Calculated properties

Within TASK on r2SCAN+rVV10 geometries, a polar Pca2_1 Hf0.5Zr0.5O2(001) slab between the (110) faces of two molybdenum electrodes shorted together (8-cation-plane ordered-alloy film, bcc Mo electrodes strained to the film's in-plane lattice, abrupt monodomain model, P referenced to cubic fluorite, top electrode's interfacial plane replaced by Ta, polarization directed away from the top interface) (remark: not checked against measurements) is found to have a top-interface electron barrier change from the unmodified interface of -0.32 eV. a wurtzite-type Al0.67Sc0.33N(0001) capacitor with Ti-terminated TiN(111) electrodes at zero bias (thickness 8 cation planes, minority-cation zigzag chains, B1 TiN at the film's in-plane lattice, abrupt single-domain model, top electrode's interfacial metal atoms all swapped for Nb, P pointing up, toward the top interface) was studied in TASK on r2SCAN+rVV10 geometries (remark: not checked against measurements; the electrode is strained by up to 5.6%), where its top-interface electron barrier change from the unmodified interface equals -0.14 eV. (001)-oriented polar orthorhombic Hf0.5Zr0.5O2 (space group Pca2_1) between short-circuited titanium-terminated TiN(111) electrodes (8 cation planes, ordered alloy model, TiN in the rock-salt structure strained to fit the film, abrupt interfaces with a single polar domain, P counted from cubic fluorite, top-interface first electrode plane with its metal swapped for Pt, polarized away from the top interface) was studied in LDA on r2SCAN+rVV10 geometries (remark: not checked against measurements; an electrode reconstructed; the film became distorted at an interface; the reference film became distorted at an interface), where its top-interface electron barrier change from the unmodified interface equals 1.51 eV. a parallel-plate capacitor of wurtzite-type Al0.67Sc0.33N(0001) with both Mo(110) plates grounded (8 cation planes thick, ordered alloy with zigzag chains of the rarer cation, bcc Mo strained to fit the film, single domain, with Ti in place of the metal of the electrode's first plane at its top interface, polarized toward the top interface) was studied in TASK on r2SCAN+rVV10 geometries (remark: not checked against measurements; an interface reacted), where its top-interface electron barrier change from the unmodified interface equals -0.65 eV.